HSE06 on r2SCAN geometries predicts that an O atom (bonded to 3 Ga; 2.68 Å from the defect) at an O vacancy (charge 0; the missing O was bonded to 2 Ga and 1 Zn; nearest metals Ga at 1.5 Å, Ga at 1.6 Å, Zn at 2.7 Å, Ga at 3.0 Å and Ga at 3.5 Å) in amorphous InGaZnO_x (In/Ga/Zn molar ratio 1/4/1) (remark: such values missed their lab check; a learned potential made the glass) has a quadrupole coupling C_Q of ¹⁷O of 5.52 MHz.